orthorhombic YNiSi₃ (Cmmm), (131) slab / DFT-r2SCAN (remark: on (131), next to Ni, Si and Y) / DFT-r2SCAN energy of side-by-side H₂ dissociation products: -0.58 eV
hexagonal Ti₂IrGa₃ (P6₃/mmc), (0001) slab / DFT-r2SCAN (remark: on the Ti side of (0001), next to Ir and Ti) / DFT-r2SCAN energy of side-by-side H₂ dissociation products: -0.59 eV
orthorhombic NbGaGe (Fdd2), (100) slab / DFT-r2SCAN (remark: on (100), next to Ga and Nb) / DFT-r2SCAN energy of side-by-side H₂ dissociation products: -0.39 eV
trigonal SrCu₂GeS₄ (P3₂21), (011̄2) slab / DFT-r2SCAN (remark: on (01−12), next to Cu, S and Sr) / DFT-r2SCAN energy of side-by-side H₂ dissociation products: 0.34 eV
tetragonal Nb₅Te₄ (I4/m), (110) slab / DFT-r2SCAN (remark: on (110), next to Nb) / DFT-r2SCAN energy of side-by-side H₂ dissociation products: 0.54 eV
monoclinic Sr₅YO₆ (C2/m), (001) slab / DFT-r2SCAN (remark: on (001), next to O and Sr) / DFT-r2SCAN energy of side-by-side H₂ dissociation products: 0.01 eV
orthorhombic BiSc₆S₄ (Cmcm), (130) slab / DFT-r2SCAN (remark: on (130), next to Sc) / DFT-r2SCAN energy of side-by-side H₂ dissociation products: -1.08 eV
orthorhombic Zr₄BN₂ (Cmcm), (023) slab / DFT-r2SCAN (remark: on (023), next to Zr) / DFT-r2SCAN energy of side-by-side H₂ dissociation products: -1.94 eV
orthorhombic Ti₄N (Cmmm), (201) slab / DFT-r2SCAN (remark: on (201), next to Ti) / DFT-r2SCAN energy of side-by-side H₂ dissociation products: -2.79 eV
monoclinic InRuO₄ (P2/c), (111̄) slab / DFT-r2SCAN (remark: on (11−1), next to O and Ru) / DFT-r2SCAN energy of side-by-side H₂ dissociation products: -1.24 eV
monoclinic SrMg₉In₃ (C2/m), (111̄) slab / DFT-r2SCAN (remark: on the second side of (11−1), next to Mg and Sr) / DFT-r2SCAN energy of side-by-side H₂ dissociation products: -0.55 eV
tetragonal AgCuZnSiTe₄ (I4̄), (110) slab / DFT-r2SCAN (remark: on (110), next to Cu, Te and Zn) / DFT-r2SCAN energy of side-by-side H₂ dissociation products: 0.25 eV
hexagonal Nd₃Dy (P6₃/mmc), (0001) slab / DFT-r2SCAN (remark: on (0001), next to Dy and Nd) / DFT-r2SCAN energy of side-by-side H₂ dissociation products: -1.91 eV
orthorhombic Sc₂NiSi₃ (Fmmm), (111) slab / DFT-r2SCAN (remark: on (111), next to Ni, Sc and Si) / DFT-r2SCAN energy of side-by-side H₂ dissociation products: -0.61 eV
orthorhombic CaPdIn₂ (Cmcm), (010) slab / DFT-r2SCAN (remark: on (010), nearest to In) / DFT-r2SCAN energy of side-by-side H₂ dissociation products: -0.19 eV
cubic Ca₆BiO₈ (Fm3̄m), (100) slab / DFT-r2SCAN (remark: on the Ca4O3 side of (100), nearest to O) / DFT-r2SCAN energy of side-by-side H₂ dissociation products: 0.27 eV
tetragonal MgZr₃Os₂ (P4/mmm), (001) slab / DFT-r2SCAN (remark: on the Zr side of (001), next to Zr) / DFT-r2SCAN energy of side-by-side H₂ dissociation products: -1.88 eV
triclinic Sr₁₆Ru₁₅O₄₈ (P1̄), (001) slab / DFT-r2SCAN (remark: on the SrO side of (001), next to O and Sr) / DFT-r2SCAN energy of side-by-side H₂ dissociation products: -0.05 eV
FeSn2 (I4/mcm), (101) surface / DFT-r2SCAN (remark: on (101), next to Fe) / DFT-r2SCAN energy of side-by-side H₂ dissociation products: 0.13 eV
orthorhombic TiRuO₄ (Cmmm), (010) slab / DFT-r2SCAN (remark: on (010), next to O) / DFT-r2SCAN energy of side-by-side H₂ dissociation products: -1.81 eV
cubic Mg₃Ni₂Ga (Fd3̄m), (110) slab / DFT-r2SCAN (remark: on the Mg2Ni side of (110), next to Ga, Mg and Ni) / DFT-r2SCAN energy of side-by-side H₂ dissociation products: -0.67 eV
monoclinic Ti₃Al₇ (C2/m), (510) slab / DFT-r2SCAN (remark: on (510), next to Al and Ti) / DFT-r2SCAN energy of side-by-side H₂ dissociation products: -1.33 eV
hexagonal Ti₄SiN₃ (P6₃/mmc), (101̄0) slab / DFT-r2SCAN (remark: on (10−10), next to Si and Ti) / DFT-r2SCAN energy of side-by-side H₂ dissociation products: 0.02 eV
orthorhombic Ti₃ZnN (Cmcm), (010) slab / DFT-r2SCAN (remark: on (010), next to Ti) / DFT-r2SCAN energy of side-by-side H₂ dissociation products: -1.36 eV
monoclinic Cu₂CdSnTe₃S (Cm), (010) slab / DFT-r2SCAN (remark: on (010), next to Cd, Cu and Te) / DFT-r2SCAN energy of side-by-side H₂ dissociation products: 0.60 eV
Hf4N3 (R3m), (10-11) surface / DFT-r2SCAN (remark: on the second side of (10−11), next to Hf) / DFT-r2SCAN energy of side-by-side H₂ dissociation products: -2.19 eV
Fe7Ga (I4/mmm), (100) surface / DFT-r2SCAN (remark: on (100), next to Fe) / DFT-r2SCAN energy of side-by-side H₂ dissociation products: -1.60 eV
tetragonal BeGeP₂ (I4̄2d), (110) slab / DFT-r2SCAN (remark: on (110), next to Ge and P) / DFT-r2SCAN energy of side-by-side H₂ dissociation products: -1.42 eV
Co2Si-type Sr₂Ge, (001) slab / DFT-r2SCAN (remark: on (001), next to Ge and Sr) / DFT-r2SCAN energy of side-by-side H₂ dissociation products: -0.71 eV
Y3Ni2Ga9 (Immm), (123) surface / DFT-r2SCAN (remark: on (123), next to Ga, Ni and Y) / DFT-r2SCAN energy of side-by-side H₂ dissociation products: -0.79 eV
cubic Ca₃ZnO (Pm3̄m), (100) slab / DFT-r2SCAN (remark: on the Ca2O side of (100), nearest to Ca and Zn) / DFT-r2SCAN energy of side-by-side H₂ dissociation products: -1.21 eV
rhombohedral UCo₃ (R3̄m), (011̄5) slab / DFT-r2SCAN (remark: on the Co side of (01−15), next to Co) / DFT-r2SCAN energy of side-by-side H₂ dissociation products: -1.48 eV / r2SCAN TS energy for H₂ dissociation relative to the gas-phase molecule and clean surface: -0.34 eV